{"formula": "Rb2VMnF6", "sg": "Fm-3m", "xc": "MACE-MPA-0 (machine-learned potential)", "lowest optical phonon at the zone centre (negative if imaginary) [cm⁻¹]": 70.18}
{"formula": "MgBiSbF12", "sg": "P1", "case": "+3% biaxial strain in the (001) plane", "xc": "r2SCAN+D3(BJ)", "lattice constant a [Å]": 5.152, "lattice constant b [Å]": 5.568, "lattice constant c [Å]": 8.540, "density [g/cm³]": 4.682, "mean distance to the nearest neighbour [Å]": 1.941, "shortest distance from F to its first shell of neighbours [Å]": 1.854}
{"formula": "InAl5AsSb5", "sg": "P3m1", "case": "at 6 GPa", "xc": "PET-OMat-S+D3(BJ) (machine-learned potential)", "remark": "without LO-TO splitting", "top optical phonon [cm-1]": 397}
{"formula": "KNaCs2Se2", "sg": "P4mm", "xc": "GGA-PBEsol", "energy of formation [eV/atom]": -0.9}
{"formula": "K4HClBr2", "sg": "P2/m", "case": "+0.75% biaxial strain in the (001) plane", "xc": "HSE", "theoretical smallest direct gap [eV]": 5.003}
{"formula": "SrAuIn2Ge", "sg": "I4mm", "case": "+0.5% uniaxial strain along [110]", "xc": "r2SCAN+SOC", "volume [Å³/atom]": 25}
{"formula": "GaAl3BAs5", "sg": "R3m", "xc": "MVS", "theoretical band gap [eV]": 0.9}
{"formula": "NaNbTe2", "sg": "P-6m2", "xc": "SCAN", "volume [Å³/atom]": 25}
{"formula": "SrCo2In2", "sg": "I4/mmm", "xc": "r²SCAN", "lowest optical phonon at the zone centre (negative if imaginary) [cm⁻¹]": 105.0}
{"formula": "In2PbBr2I2", "sg": "C2/m", "case": "+1.6% biaxial strain in the (100) plane", "xc": "GGA-PBEsol", "volume [Å³/atom]": 37}
{"formula": "Fe3CuNi2Ge2", "sg": "Fmmm", "xc": "r²SCAN", "remark": "doubtful", "energy of formation [eV/atom]": -0.1}
{"formula": "TiNbGaAl", "sg": "Pmmm", "case": "-2% biaxial strain in the (100) plane", "xc": "r²SCAN", "longest distance from Al to its first shell of neighbours [Å]": 2.834, "strain normal to the (100) plane [%]": 2.538}
{"formula": "Mg2SnSiN4", "sg": "I-42m", "xc": "PET-OMAD-S (machine-learned potential)", "volume [Å³/atom]": 12}
{"formula": "BeAg2GeS4", "sg": "I-4", "xc": "PET-MAD-S 1.6 (machine-learned potential)", "volume [Å³/atom]": 20}
{"formula": "SrZnB2O5", "sg": "C2", "xc": "LDA", "theoretical smallest direct gap [eV]": 4.076}
{"formula": "V4WRu", "sg": "Cmmm", "case": "-3% biaxial strain in the (001) plane", "xc": "r²SCAN", "lattice constant a [Å]": 4.118, "lattice constant b [Å]": 8.770, "lattice constant c [Å]": 4.366, "density [g/cm³]": 10.29, "mean distance to the nearest neighbour [Å]": 2.519, "shortest distance from W to its first shell of neighbours [Å]": 2.535}
{"formula": "Au5Al", "sg": "P-62m", "xc": "GGA-PBEsol", "bulk modulus [GPa]": 166}
{"formula": "KBrCl2", "sg": "R-3m", "xc": "LDA", "lowest optical phonon at the zone centre (negative if imaginary) [cm⁻¹]": 67.72, "mean electronic relative permittivity": 3.780, "long-wavelength refractive index (mean over directions)": 1.944, "birefringence (extraordinary less ordinary index)": 0.663}
{"formula": "Au2InAlS2Se2", "sg": "C2", "xc": "PBEsol+D3", "remark": "doubtful: it includes the strain energy of another functional's geometry", "energy of formation [eV/atom]": -0.4}
{"formula": "pseudowollastonite-type SrSiO3", "case": "-1.6% biaxial strain in the (100) plane", "xc": "GGA-PBEsol", "remark": "without LO-TO splitting", "top optical phonon [cm-1]": 1136}
{"formula": "TiGeO4", "sg": "I-4m2", "case": "-2% biaxial strain in the (001) plane", "xc": "GGA-PBEsol", "volume [Å³/atom]": 11}
{"formula": "InB4P4Sb", "sg": "I-4", "xc": "GGA-PBEsol", "volume [Å³/atom]": 15}
{"formula": "Mg4S2SeTe", "sg": "Cm", "xc": "GGA-PBEsol", "remark": "doubtful", "hole mass (harmonic mean over directions) [m_e]": 0.428}
{"formula": "Rb2PdF3Br", "sg": "Amm2", "xc": "r2SCAN+SOC", "remark": "doubtful", "mean electron mass [m_e]": 1.57}